Calculated properties

Within PBEsol ΔSCF on r²SCAN+rVV10 geometries, a surface O atom (bonded to H and Zr, and to Mg of the adsorbate; 0.5 Å above the adsorbate-free surface's top heavy atom) beside intact adsorbed MgCp2 on hydroxylated m-ZrO2(-111) at a bridging OH coverage of 4.5 nm⁻² (coverage 0.75 per nm²) (remark: its lab check passed, but had no case like this; partly dissociated, with a bond stretched by over 18%; a bond of the surface opens) is found to have a core-level O 1s binding energy (from the vacuum level of the adsorbate-free surface, calibrated to one measured line) of 536.13 eV and a core-level O 1s binding-energy shift (relative to the substrate's own line) of 1.30 eV. the gas-phase oxidative addition CuCp + HCl → CuHCpCl was studied in PW6B95-D3(BJ)//ωB97X-D3(BJ) (remark: the same calculation in ωB97M-V missed its lab check on activation energies), where its activation enthalpy at 298 K (from separated reactants, triplet path) equals 138.2 kJ/mol.